Calculated properties

Compound & Space group & Method & Mean distance from Rb to its 2 nearest neighbours [Å] \\
\hline
Cu1 O6 Rb2 Sc3 & C2/m & HSE & 2.577 \\